Calculated properties

Within r²SCAN+rVV10, HNMe2 adsorbed on bare NiO(100) (coverage 0.73 per nm², intact) (remark: no Hubbard U) is found to have a shortest adsorbate–surface N–Ni distance of 2.08 Å, a maximum adsorption-induced C–N bond length change of 0.016 Å and a maximum adsorption-induced C–H bond length change of -0.010 Å.